First-principles data

According to r2SCAN+rVV10, the reaction SiH4(g) + NH2* → NH(SiH3)* + H2(g) (exchange with a surface group; the two bonds swap partners) at a surface Ga atom on GaN(0001) surface with spectator H adatoms away from the reaction site (H on 3 of every 4 surface atoms, including a neighbouring Ga, 1.05 nm² slab cell) (remark: the saddle covers only a later part of the step; the surface rearranged as it relaxed) has a zero-point-energy correction to the energy barrier from the initial state of the path of -0.16 eV and a ΔE_ZPE of the TS with respect to the separated reactants of -0.07 eV.

According to r2SCAN+rVV10 on rev-vdW-DF2 geometries, an ordered monolayer of the phosphonic acid C8H19O3P (R-PO(OH)2 → RPO3H* + ½ H2, R = octyl) on bare Ru(0001) (3.97 molecules per nm², 1 per cell) (remark: this kind of calculation missed its lab check; such changes were mostly too negative) has a work function change upon coating of -2.51 eV.

According to LAK on r2SCAN geometries, an In atom (bonded to 5 O; 2.75 Å from the defect) at an O vacancy holding two H (charge 0; as two H on metals; the missing O was bonded to 2 In and 2 Zn; nearest metals In at 1.9 Å, In at 2.2 Å, Zn at 2.3 Å, Zn at 2.3 Å and Ga at 3.4 Å) in InGaZnO4 (amorphous, low density, 5.24 g/cm³) (remark: such values missed their lab check, which had only other elements; a learned potential made the glass) has a C_Q (e²qQ/h) of ¹¹⁵In of 257 MHz.

At the HSE06 on r2SCAN+rVV10 geometries level, Al0.75Sc0.25N in the flat-layer P6_3/mmc-type hexagonal structure (planarity imposed), 2.08% of cation sites occupied by Lu (0 GPa, Al35Sc12LuN48 quasirandom supercell, single configuration) (remark: not checked against measurements) shows a valence-band maximum relative to that of the wurtzite phase, aligned at the anions of 1.34 eV and a LUMO level relative to the wurtzite phase's LUMO, aligned at the anions of -0.44 eV.

At the LAK on r2SCAN geometries level, an O atom (bonded to 1 In and 3 Zn; 3.47 Å from the defect) at interstitial H (charge -1; as a hydroxyl; nearest metals Zn at 2.5 Å, In at 2.6 Å, Ga at 2.6 Å, Zn at 2.6 Å and Zn at 2.7 Å) in amorphous InGaZnO_x (In/Ga/Zn molar ratio 2/1/2) (remark: such values missed their lab check; a learned potential made the glass; it may ionize in a larger cell; metals trap two of the electrons, and in HSE06 such forms are almost never as stable as charge +1) shows a ¹⁷O C_Q of -2.41 MHz.

At the r2SCAN+rVV10 level, a free-standing (0001) film of 4 cation layers cut from layered hexagonal (P63/mmc) ZnO (indexed on a 3.4 × 3.4 × 4.4 Å cell, bare) (remark: not checked against measurements; the k-mesh can miss a band edge) shows a mean IE of the two faces of 5.78 eV, an electron affinity referenced to the mean vacuum level of the two surfaces of 4.09 eV and a calculated E_gap (counting any surface states) of 1.69 eV.

According to HSE06 hybrid DFT, substitutional Ge on the N site (Ge_N) in freestanding monolayer h-BN has a lowest-energy charge state for a mid-gap Fermi level of 0.00 e, a highest stable charge state of 1 e and a smallest stable q (signed) of -1 e.

According to r2SCAN+rVV10, Ir(111)-supported Cu5 cluster (lowest-energy 3D or upright configuration) has a shortest Cu-Cu distance in the cluster of 2.33 Å, a d_min(Ir_surf) of 2.48 Å, a sum of the Bader charges of the cluster atoms of 0.75 e, a sum of the Hirshfeld spin moments of the cluster atoms of 0.0 Bohr magnetons and a cluster adhesion energy referenced to the unrelaxed gas-phase cluster in its supported shape (positive means bound) of 10.16 eV.